the dissociation of adsorbed Al(CH3)3 to adsorbed Al(CH3)2 and CH3 on the Mo(321) surface with N(CH3)2 preadsorbed at a coverage of 3.6 nm⁻² (surface cell area 1.11 nm²) was studied in optB88-vdW//rev-vdW-DF2 (remark: the same calculation in rev-vdW-DF2 missed its lab check on clean surfaces' barriers; the layer rearranges into a higher form than its reference, and a lower one may exist; an adsorbed state may be short-lived; it may split as it lands), where its barrier height from the adsorbed reactant to the transition state equals 0.05 eV.
Within optB88-vdW//rev-vdW-DF2, CH3CH(CH3)OH* → CH3CH(CH2)OH* + H* on Ru(0001) precovered with 0.6 cymene nm⁻² (1.59 nm² cell, cymene: p-cymene) (remark: the same calculation in rev-vdW-DF2 missed its lab check on clean surfaces' barriers) is found to have a barrier height from the adsorbed reactant to the transition state of 0.80 eV.
Within optB88-vdW//rev-vdW-DF2, the elementary step Rh(cyclo[C(CH2)CHCHCHCH])(ads) → Rh(ads) + cyclo[C(CH2)CHCHCHCH](ads) on the Rh(100) surface (remark: the same calculation in rev-vdW-DF2 missed its lab check; an adsorbate's ring lies on the surface, and has nearly left its metal) is found to have a barrier height from the adsorbed reactant to the transition state of 0.70 eV.
Within optB88-vdW//rev-vdW-DF2, the reaction Ir(EtCp)(cod)* → Ir(cod)* + (EtCp)* on Ir(211) precovered with 1.1 (EtCp) per nm² (1.82 nm² cell, cod: 1,5-cyclooctadiene) (remark: the same calculation in rev-vdW-DF2 missed its lab check on clean surfaces' barriers; the layer rearranges into a higher form than its reference, and a lower one may exist; an adsorbate's ring lies on the surface, and has nearly left its metal; the barrier may be far too high, as the path may not begin at the reactant's lowest pose; the search may have missed a lower arrangement of the layer; the path may rise further; only an estimate, as no saddle converged) is found to have a barrier height from the adsorbed reactant to the transition state of 2.85 eV.